Compound  Space group  System  Theory  Remark  Result
Ba2GeTe2Se2  P21/m  -  DFT-r2SCAN  -  calculated Kane energy at the minimum direct band gap 0.39 eV
ordered Mg0.5Hg0.5O  R-3m  -  DFT-r2SCAN  -  calculated Kane energy at the minimum direct band gap 0.03 eV
Te4O9  R-3  -  r2SCAN+rVV10  -  calculated Kane energy at the minimum direct band gap 0.02 eV; calculated optical absorption edge minus bandgap 0.18 eV
Al2InN3  Cmc21  -  DFT-r2SCAN  -  calculated Kane energy at the minimum direct band gap 3.06 eV
stannite Cu2ZnGeS4  I-42m  gap: HSE06, wavelength: 589, thickness: 500  DFT-r2SCAN  -  calculated Kane energy at the minimum direct band gap 1.91 eV
Na2MgSnTe4  C2  -  r2SCAN+rVV10  -  calculated Kane energy at the minimum direct band gap 1.12 eV
ordered Sb2Se1.5S1.5  P21/m  -  r2SCAN+rVV10  -  calculated Kane energy at the minimum direct band gap 0.45 eV
CoCu2B2O6  P21/c  -  r2SCAN+U  -  calculated Kane energy at the minimum direct band gap 0.00 eV; calculated optical absorption edge minus bandgap 0.28 eV; birefringence at a wavelength of 589 nm 0.304; real part of the complex refractive index at 589 nm 1.93
zinc-blende CdS  F-43m  -  DFT-r2SCAN  -  calculated Kane energy at the minimum direct band gap 8.55 eV
InMgCuTe3  Cm  -  r2SCAN+rVV10  -  calculated Kane energy at the minimum direct band gap 1.65 eV
BiTa7O19  P-6c2  -  DFT-r2SCAN  -  calculated Kane energy at the minimum direct band gap 0.16 eV
HP-Bi2O3  -  -  DFT-r2SCAN  -  calculated Kane energy at the minimum direct band gap 1.34 eV
3R-GaCuO2  -  -  DFT-r2SCAN  -  calculated Kane energy at the minimum direct band gap 0.00 eV
EuNd2S4  I-42d  -  DFT-r2SCAN  4f levels left out  calculated Kane energy at the minimum direct band gap 0.00 eV
Ga8SiO14  Pmc21  -  DFT-r2SCAN  -  calculated Kane energy at the minimum direct band gap 0.13 eV
SnGaCuSe4  I-4  -  DFT-r2SCAN  -  calculated Kane energy at the minimum direct band gap 1.49 eV
wurtzite MgSe  P63mc  -  DFT-r2SCAN  -  calculated Kane energy at the minimum direct band gap 4.39 eV
stannite CdCu2GeSe4  -  -  DFT-r2SCAN  -  calculated Kane energy at the minimum direct band gap 3.01 eV
CsSb2F7  C2/c  gap: HSE06, wavelength: 589, thickness: 500  DFT-r2SCAN  -  calculated Kane energy at the minimum direct band gap 0.00 eV
wolframite-type WMgO4  -  gap: HSE06, wavelength: 589, thickness: 500  DFT-r2SCAN  -  calculated Kane energy at the minimum direct band gap 1.17 eV
Sr2CuGaO3S  P4/nmm  -  DFT-r2SCAN  -  calculated Kane energy at the minimum direct band gap 0.49 eV
GeTe  Pnma  gap: HSE06, wavelength: 589, thickness: 500  r2SCAN+D4  -  calculated Kane energy at the minimum direct band gap 0.04 eV
MoLi2Br6  R-3  -  r2SCAN+U+rVV10  -  calculated Kane energy at the minimum direct band gap 0.37 eV; calculated optical absorption edge minus bandgap 0.25 eV
ZrCu2Sr2Se5  C2/m  gap: HSE06, wavelength: 589, thickness: 500  DFT-r2SCAN  -  calculated Kane energy at the minimum direct band gap 0.05 eV